Simulation summary

## MoF<sub>6</sub> on unpassivated, bare W(110), non-dissociative adsorption, θ = 0.88 nm⁻²
r2SCAN+rVV10 results
remark: this method missed its lab check; partly dissociated, with a bond stretched by over 18%; at best metastable, as a reacted form is lower in r2SCAN+rVV10
adsorption energy (negative if bound): -3.31 eV

## Si–Si scission by F⁻(aq) at Si(OH)<sub>2</sub>-Si in a Si(100) cluster model (edge site, H-terminated Si10 cage), extra explicit waters: 3, etchant: 1 M, mechanism: associative
r2SCAN-D4/SMD//B3LYP-D4 results
remark: this method missed its lab check
Gibbs energy of the reactant complex relative to the separated reactants (25 °C): 3.9 kJ/mol
Gibbs energy of the first transition state relative to the separated reactants (Si-F forms, 25 °C): 31.8 kJ/mol
Gibbs energy of the first intermediate relative to the separated reactants (adduct, 25 °C): 20.2 kJ/mol
Gibbs energy of the second transition state relative to the separated reactants (Si-Si breaks, 25 °C): 25.5 kJ/mol
Gibbs energy of the second intermediate relative to the separated reactants (with the bond broken and a new group on the center, 25 °C): 0.9 kJ/mol
Gibbs energy of the third transition state relative to the separated reactants (H transfer, 25 °C): 2.6 kJ/mol